With r²SCAN ΔSCF on r²SCAN+rVV10 geometries, we obtain for a C atom (in CHO2; bonded to H and 2 O) of reacted HCOOH (split into CHO2 (on La) and H (on O)) on La2O3(0001) (hexagonal, hydroxylated, 10.0 OH/nm²) (adsorbed at a surface density of 0.83 × 10¹⁴ per cm²) (remark: not checked against measurements; one of several forms of this termination; the surface is metastable, as it has a lower form; other products may be lower) an initial-state part of the C 1s BE shift, referenced to C bonded to H and 2 O in gaseous HCOOH of -2.00 eV.